Q: What does r²SCAN give for Rh4NiSi2 in R-3m?
A: The density of states within about 0.2 eV of the Fermi level is 0.721 states/eV per atom, the shear modulus (Hill average) is 96.12 GPa, the Young's modulus (Hill average) is 254.0 GPa, the elastic constant C11 is 362.0 GPa, the elastic constant C12 is 192.2 GPa and the elastic constant C13 is 164.9 GPa.

Task: estimate the GGA-PBEsol result for In4NPAs2 in P3m1 (2 GPa).
Answer: density of states within about 0.2 eV of the Fermi level 0.105 states/eV per atom

Q: What does SevenNet-l3i5+D3(BJ) (machine-learned potential) give for cubic perovskite barium metasilicate in Pm-3m?
A: The lowest optical phonon at the zone centre (negative if imaginary) is -228.4 cm⁻¹.

Q: What does r2SCAN+rVV10 give for InPbS3 in C2/m?
A: The computed band gap is 0.00 eV.

Q: What does GGA-PBEsol give for intermetallic LiTaOsSn in F-43m?
A: The mean electron mass is 0.41 electron masses.

Q: What does HISS give for Zr4Ta4SiGe3 in Pm?
A: The volume is 18.1 Å³ per atom.

In the lab, unstrained CoFe (wairauite, Pm-3m) shows a density of 8.2 g/cm³.
Q: What does GGA-PBEsol give for B2 CoFe in Pm-3m (+1.6% uniaxial strain along [001])?
A: The density is 8.658 g/cm³, the mean distance to the nearest neighbour is 2.427 Å, the shortest distance from Co to its first shell of neighbours is 2.427 Å, the longest distance from Co to its first shell of neighbours is 2.427 Å and the mean transverse strain is -0.620 %.

Task: estimate the GGA-PBEsol result for intermetallic Mo2Al3 in I4/mmm (4.5 GPa).
Answer: reflectance at 589 nm 56.28 %, refractive index at 589 nm 3.074, extinction coefficient at 589 nm 3.396, refractive index at 193 nm 1.972 and extinction coefficient at 193 nm 2.981

Q: What does GGA-PBEsol give for the rubidium potassium copper phosphide RbK2Cu3P2 in R-3m (under uniaxial strain of +0.75% in the [11-20] direction)?
A: The volume is 23.0 Å³ per atom.

Q: What does HSE give for Hg4STe3 in P3m1?
A: The computed band gap is 0.00 eV.

Q: What does PBEsol+DMFT give for intermetallic WIrCo2 in Cmcm (ε_biax = +1.6% in the (010) plane)?
A: The computed band gap is 0.00 eV.

Q: What does rev-vdW-DF2 give for P4SeO7 in P-1?
A: The energy of formation is -1.64 eV per atom.